{"formula": "zinc-blende ZnS", "case": "point defect O_{i}", "xc": "HSE06", "remark": "a lower state may be missing; the host's gap may be too narrow; this method missed its lab check", "transition level ε(1+/0) measured from the VBM [eV]": 0.42, "transition level ε(1+/0) measured down from the CBM [eV]": 2.95, "transition level ε(0/2−) measured from the VBM [eV]": 2.32, "transition level ε(0/2−) measured down from the CBM [eV]": 1.05}
{"formula": "AlN", "case": "point defect Al_{i}, total magnetic moment 0 μB for q = +3 and 1 μB for q = +2, metastable configuration at q = +2", "xc": "r²SCAN", "remark": "one charge is never the lowest (negative U); this method missed its lab check", "transition level ε(3+/2+) measured from the VBM [eV]": 3.13, "transition level ε(3+/2+) measured down from the CBM [eV]": 1.77}
{"formula": "3R-MoS2", "sg": "R3m", "case": "Ba on Mo's site", "xc": "r2SCAN+rVV10 with HSE06 band edges", "transition level ε(1−/2−) measured from the VBM [eV]": 1.04, "transition level ε(1−/2−) measured down from the CBM [eV]": 0.38}
{"formula": "β-Si3N4", "case": "Ti_{Si}–C_{Si} center, total magnetic moment 0 μB for q = -2 and 1 μB for q = -3, metastable configuration at q = -3", "xc": "HSE06", "remark": "the spin is unsure", "transition level ε(2−/3−) measured from the VBM [eV]": 5.01, "transition level ε(2−/3−) measured down from the CBM [eV]": 0.76}
{"formula": "GaAl3P4", "sg": "P-43m", "case": "point defect Zn_{i}, chemically ordered alloy", "xc": "DD-RSH-CAM", "remark": "a lower state may be missing; the guest may have taken a host atom's site; this method missed its lab check", "transition level ε(2+/0) measured from the VBM [eV]": 1.57, "transition level ε(2+/0) measured down from the CBM [eV]": 0.89}
{"formula": "substrate-free 1L 1T-HfSe2 containing an intralayer H interstitial", "xc": "dielectric-dependent range-separated hybrid r2SCAN", "remark": "a shallow level, mostly set by the cell's size; depends on the cell's size; the same atoms are lower as another defect; such values missed their lab check", "transition level ε(0/1−) measured from the VBM [eV]": 0.53, "transition level ε(0/1−) measured down from the CBM [eV]": 1.53, "charge-state transition energy E(0/-1) on the absolute vacuum scale [eV]": -5.96}
{"formula": "A-type La2O3", "case": "point defect Au_{La}", "xc": "HSE06", "remark": "spin-orbit coupling matters here, and is left out; less sure for a partly filled d or f shell; r2SCAN misplaces the host's 4f levels; the host's gap may be too narrow", "transition level ε(0/2−) measured from the VBM [eV]": 2.23, "transition level ε(0/2−) measured down from the CBM [eV]": 3.00, "transition level ε(2−/4−) measured from the VBM [eV]": 3.88, "transition level ε(2−/4−) measured down from the CBM [eV]": 1.35}
{"formula": "wurtzite BeO", "sg": "P63mc", "case": "Gd on Be's site", "xc": "DD-RSH-CAM", "remark": "the host's gap may be too wide; this method missed its lab check; 4f levels left out", "transition level ε(0/1−) measured from the VBM [eV]": 9.61, "transition level ε(0/1−) measured down from the CBM [eV]": 2.06, "transition level ε(1−/2−) measured from the VBM [eV]": 9.96, "transition level ε(1−/2−) measured down from the CBM [eV]": 1.70, "transition level ε(2−/3−) measured from the VBM [eV]": 10.27, "transition level ε(2−/3−) measured down from the CBM [eV]": 1.39}